Formula, System, Theory, Remark, "Vertical optical ionization energy, electron to the conduction band, initial charge state 0 [eV]", Vertical emission energy for radiative capture of a hole by the defect in charge state 0 [eV]
ferroelectric orthorhombic HfO2, "H interstitial, overall spin moment 0 μB when the defect charge is +1, 1 μB when it is 0", DD-r2SCAN, one charge is never the lowest (negative U); such values missed their lab check, 2.67, 4.21